First-principles data

When the reaction O-Ta(NMe2)3(OH)* + H2O → O-Ta(NMe2)2(OH)2* + HNMe2 (co-reactant's ligand exchange; following O-H* + Ta(NMe2)5 → O-Ta(NMe2)4* + HNMe2 and then O-Ta(NMe2)4* + H2O → O-Ta(NMe2)3(OH)* + HNMe2; the grafted Ta is bonded to one O of the surface) on (101)-oriented alpha-cristobalite SiO2 with a silanol number of 4.9 OH/nm2 (all single silanols) (in-plane supercell area of 1.63 nm²) is calculated with r²SCAN+rVV10 (remark: charges from the smooth valence density), the effective Bader charge at the TS geometry of the Ta atom taking part in the reaction is 2.78 e and the effective Bader charge at the TS geometry of the N atom taking part in the reaction is -1.26 e.
We ran r²SCAN+rVV10 on the reaction Ni(CO)4 → Ni(CO)3* + CO* (dissociative adsorption) on bare Ta(110) (1.23 nm² cell) and found that its Bader atomic charge Q(Ta) of the reacting atom in the transition-state structure is 0.88 e, its Bader atomic charge Q(Ni) of the reacting atom in the transition-state structure is 0.35 e and its Bader atomic charge Q(C) of the reacting atom in the transition-state structure is -0.36 e.